Simulation summary

* silicon oxycarbide (amorphous, 9 at% C, 0 at% H, model formula Si₄₂C₁₀O₆₄), reaction Si-C + HBr → Si-Br + H-C of one molecule with one Si-C bond, typical-bond average, N = 2: rev-vdW-DF2 on r2SCAN+rVV10 geometries (remark: barely checked against measurements; the glass is a bond-switching model; probably about 0.2 eV too low, to judge by coupled cluster on molecules; the molecule may have easier ways to react; the search may have missed a lower form; at some sites a higher saddle may lie on the way) transition-state energy relative to the gas-phase molecule and pristine glass 2.78 eV, energy barrier relative to the most stable pre-reaction complex at the bond 3.21 eV
* gas-phase dissociative electron attachment e⁻ + AlMe2(CH2tBu) → AlMe2⁻ + CH2tBu: CCSD(T)//ωB97X-D3(BJ) (remark: not checked against measurements) 0 K thermochemical limit for the reaction 2.43 eV
* reaction Ir(C2H4)2(acac)(g) → Ir(s) + C2H4(g) + 5/2 C2H2(g) + 2 CO(g) + 3 H2(g), acac: acetylacetonate: CCSD(T) with measured sublimation enthalpies ΔHr at 298 K 6.79 eV
* the reaction SiI3* → SiI2* + I* on Co/Si-terminated CoSi(100) precovered with 7.7 O per nm², 1.17 nm² cell: harmonic transition-state theory on RPBE//rev-vdW-DF2 (remark: the surface itself rearranges; the layer rearranges into a lower form than its reference; the layer has a lower arrangement that the search missed; the saddle has no imaginary mode on a rigid slab; counts from the reactant's rearranged layer) 200 °C forward rate constant, log10(k/s⁻¹) 8.8, 300 °C forward rate constant, log10(k/s⁻¹) 9.4, 400 °C forward rate constant, log10(k/s⁻¹) 9.9
* 4H-SiC, substitutional Ga impurity at the Si site paired with a substitutional vanadium impurity at the Si site, lowest-energy structure taken separately for each charge: HSE06 hybrid DFT (remark: not checked against measurements) change in defect formation energy at -1.5% volumetric strain under hydrostatic deformation, charge state 0 134 meV, change in defect formation energy at +1.5% volumetric strain under hydrostatic deformation, charge state 0 -131 meV, ΔE_form (-2% biaxial strain, (001) plane, q = 0) 380 meV, ΔE_form (+2% biaxial strain, (001) plane, q = 0) -404 meV, formation energy at -1% strain under [100] uniaxial stress relative to the unstrained crystal, charge state 0, energetically most favourable orientation 70 meV, formation energy at +1% strain under [100] uniaxial stress relative to the unstrained crystal, charge state 0, energetically most favourable orientation -88 meV
* Ga₂O₃(010) (β phase) with a fluorinated surface of 2.9 terminal and 8.7 bridging F per square nanometre, etch step HCl(g) → Cl (on 1 Ga) + H (on 1 O) (HCl splitting its H-Cl bond, starting over Ga and O), 1.37 nm² surface cell: r2SCAN+rVV10 (remark: the surface is metastable, as it has a lower form) Δμz per cell (surface with adsorbed products − initial surface, z pointing out of the surface) -0.03 e Å
* Si₂Cl₆ on nickel-terminated δ-Ni₂Si(100) (axes b < a < c) with a pre-existing CH₂CHCH₂ coverage of 1.9 per nm², surface cell area 1.05 nm²: r2SCAN+rVV10//rev-vdW-DF2 (remark: the same calculation in rev-vdW-DF2 missed its lab check on clean surfaces) E_ads (negative if bound) -1.23 eV, change in E_ads with respect to the pristine surface (positive = less strongly bound) 0.12 eV
* Ti-terminated C49 TiSi2(010) / 8 Cl atoms per nm² / Si2-terminated C49 TiSi2(010) junction, sequence from the lowest layer up, close-packed atomic rows parallel to each other: r2SCAN meta-GGA (remark: an idealized interface) net Bader charge per unit area of the Cl -5.2 e/nm²
* polar orthorhombic (Pca21) HfO₂ with Sr on 6.25% of the cation sites and Ta on 12.5% of the cation sites, zero external stress, single Hf₂₆Ta₄Sr₂O₆₄ SQS cell, concerted ferroelectric switching by O migration across the cation layers via Pbcm: HSE06 on r2SCAN+rVV10 geometries (remark: not checked against measurements) polarisation switching barrier 176.7 meV per formula unit
* aqueous [Si(C9H6NO)(OH)4]⁻, trigonal bipyramidal, singlet, ligand bound by 1 phenolic O; ligand, in any protonation state: 8-hydroxyquinolinate: ωB97M-V/SMD//B3LYP-D4 with no outer waters Wiberg bond order from Si to the ligand's phenolic O 0.48, minimum Si–OH Wiberg bond order 0.57, max Wiberg BO for Si–hydroxo bonds 0.68
* Ge (#227), Ge-site In impurity at the 30-degree Shockley partial dislocation, Burgers vector 1/6⟨112⟩, line along ⟨110⟩, glide plane (111), core structure: glide set, with its core atoms paired along the line, one defect per 16.1 Å of line: dielectric-dependent r2SCAN hybrid on r2SCAN geometries (remark: the same calculation in r2SCAN missed its lab check in Si; an electronic state is unsure) binding energy to the dislocation in charge state -1 (positive = attractive) 0.43 eV
* low quartz (SiO₂), substitutional Al impurity at the Si site paired with H at an interstitial site (Al_Si–Hᵢ), total magnetic moment 0 μB for q = 0 and 1 μB for q = -1: r2SCAN meta-GGA (remark: one charge is never the lowest (negative U); such values missed their lab check) energy released on relaxing charge state 0 from the equilibrium geometry of charge state -1 to its own 5.30 eV
* low-density non-crystalline InGaZnO₄ (mass density 4.75 g/cm³), O atom (neighbours Ga at 1.85 Å (which has 4 O), Zn at 1.94 Å (4 O), Zn at 2.00 Å (4 O)), defect-free, quenched sample 5, rearranged to a lower-energy structure, broadened by 1 eV, energy axis aligned to the experimental ZnO peak: LAK with a full core hole on r2SCAN geometries (remark: not checked against measurements; a learned potential made the glass) X-ray absorption cross-section σ at O K-edge peak 1 of 3 1.06 Mb, O K-edge XAS peak cross-section (peak 2 of 3) 0.81 Mb, σ_peak (O K-edge XAS, peak 3 of 3) 0.45 Mb
* the reaction H2O2* → OOH* + H* on Rh(111) precovered with 6.0 Cl per nm², 1.01 nm² cell: optB88-vdW//rev-vdW-DF2 (remark: the same calculation in rev-vdW-DF2 missed its lab check on clean surfaces' barriers; the clean surface's value is doubtful) ΔETS relative to the clean surface (gas-phase reference for both) 0.22 eV
* Fe (#229), B at an interstitial site (Bᵢ), ferromagnetic, B₂H₆ and H₂ partial pressures of 1 bar each, assuming no compound formation: RPBE (remark: this method missed its lab check on heats of solution) log10 of the boron solubility (atoms per host atom) at 100 °C -3.7
* first intermediate of water attack on the Si-N bond of SiF₃-NHSiH₃, a silicon nitride cluster model, in aqueous solution, 1 further explicit water, in pure water, associative path; at this point: adduct: B3LYP-D4/C-PCM Si-N bond distance (bond to the leaving group) 1.700 Å, Si–O bond distance (new bond) 1.925 Å, angle between the newly formed bond and the leaving-group bond 88 deg
* interstitial H near the interface of Si4O5N2 on Si(001), 0.0 Å into the amorphous Si4O5N2 from interface 1, bonded to 1 Si at charge +1, bonded to 1 Si at charge -1: HSE06 hybrid DFT (remark: one site in one model) total spin magnetization in charge state +1 0.00 Bohr magnetons, shortest bond length of the H atom, to Si, charge state +1 1.478 Å, IAO partial charge on H (charge state +1) -0.12 e
* non-crystalline In–Ga–Zn oxide with [In]:[Ga]:[Zn] = 1:3:6, O atom (bonded to 2 In and 2 Zn; 3.87 Å from the defect) at an O vacancy (charge +2; the missing O was bonded to 3 In and 1 Zn; nearest metals Zn at 2.4 Å, In at 2.4 Å, In at 2.5 Å, In at 2.7 Å and In at 2.9 Å): HSE06 on r2SCAN geometries (remark: such values missed their lab check; a learned potential made the glass; includes a lasting rearrangement of the glass) oxygen-17 quadrupolar coupling C_Q -3.03 MHz
* gas-phase Sc(N(CH₃)₂)3 + H -> Sc(CH₃NCH₂)(N(CH₃)₂)2 + H₂: ωB97X-D3(BJ) entropy change from separated reactants to the transition state on the doublet potential energy surface at 298 K and 1 bar -90.5 J/(mol K), ZPE(TS) − ΣZPE(isolated reactants) for the doublet path 0.3 kJ/mol
* MoP (#187), fluorine trapped by the molybdenum vacancy, F with 2 Mo and 4 P neighbors: RPBE on rescaled r2SCAN geometries (remark: not checked against measurements) Eb of interstitial F to the vacancy (no ZPE, Eb > 0 for attraction) 2.08 eV, trapping energy of interstitial fluorine at the vacancy (positive if trapping is favourable, including r2SCAN zero-point energy) 2.10 eV
* AlN, substitutional Ga impurity at the Al site paired with a substitutional Y impurity at the Al site (Ga_Al–Y_Al), charge +1, spin 1/2, about C1 symmetry, nucleus: Ga with 4 N at 1.90 to 1.97 Å, part of the defect, 1.97 Å from the atom with the most spin: HSE06 hybrid DFT (remark: the isotropic part lacks core polarization) smallest-magnitude principal value of the ⁶⁹Ga hyperfine tensor -90.0 MHz, gallium-69 hyperfine parameter along the principal axis of second-strongest coupling -97.0 MHz, principal value of A(⁶⁹Ga) with the greatest magnitude -98.9 MHz
* ZnO:S (P6_3mc, N_S = 5.9×10²⁰ cm⁻³, substitutional on 1.39% of the O sublattice), periodically repeated neutral dopants, lattice constants fixed at the undoped r2SCAN values, no SOC: r2SCAN meta-GGA (remark: not checked against measurements) dopant scattering strength for electrons 0.54 eV from the band edge at scattering vector 0.40 Å⁻¹, as rms matrix element times cell volume 44 eV Å³
* ZrN (#225), vacancy-mediated In diffusion, substitutional on the N site, paired with V_N: RPBE on r2SCAN geometries (remark: not checked against measurements) vacancy–solute binding energy, positive for attraction 0.20 eV
* non-crystalline In-Zn oxide of metal composition In:Zn = 5:1, O atom (bonded to 3 In and 1 Zn; 3.15 Å from the defect) at interstitial H (charge -1; as H on metal; nearest metals In at 1.9 Å, In at 2.0 Å, Zn at 2.7 Å, In at 3.2 Å and In at 3.4 Å): HSE06 on r2SCAN geometries (remark: such values missed their lab check; a learned potential made the glass; usually not the lowest form at this charge; the sign means little, as η is near 1) oxygen-17 quadrupolar coupling C_Q 1.81 MHz